We ran r2SCAN+D4 on CdAsS2Br (C2/m, #12) and found that its lowest optical phonon at the zone centre (negative if imaginary) is -28.33 cm⁻¹.

When Ti5Pd (Cmmm) (+3% uniaxial strain along [100], other dimensions held) is calculated with r2SCAN, the lowest optical phonon at the zone centre (negative if imaginary) is 39.15 cm⁻¹.

We ran r2SCAN on Sc2FeRuIn2 (Amm2) (+2.4% uniaxial strain along [100]) and found that its lowest optical phonon at the zone centre (negative if imaginary) is 110.8 cm⁻¹.

When B7N6As (R3m) is calculated with PBEsol, the lowest optical phonon at the zone centre (negative if imaginary) is 73.07 cm⁻¹.

When HgNiF6 (R-3, #148) is calculated with PBEsol, the lowest optical phonon at the zone centre (negative if imaginary) is 105.7 cm⁻¹.

We ran PBEsol on CaScCu2Pb2 (P-3m1) (+1.5% biaxial strain in the (0001) plane) and found that its lowest optical phonon at the zone centre (negative if imaginary) is 61.73 cm⁻¹.

We ran PET-OMat-S+D3(BJ) (machine-learned potential) on Al2In2PAs3 (Cm, #8) and found that its lowest optical phonon at the zone centre (negative if imaginary) is 42.22 cm⁻¹.

We ran r2SCAN on RuMo (Pmma, #51) and found that its lowest optical phonon at the zone centre (negative if imaginary) is 38.25 cm⁻¹.